Within optB88-vdW//rev-vdW-DF2, the reaction Ru(CO)4* + O* → Ru(CO)3* + CO2* on Ru(0001) (remark: this method puts whole depositions too far uphill) is found to have a ΔE of reaction with adsorbates at infinite separation of 0.87 eV.